Computed values

| compound | symmetry | case | functional | computed E_g [eV] |
|---|---|---|---|---|
| La2Mn2O7 | Fd-3m | - | r2SCAN+rVV10 | 1.39 |
| W4Pt3 | Fmm2 | on the lattice of W4Ag3 | vdW-DF-cx | 0.00 |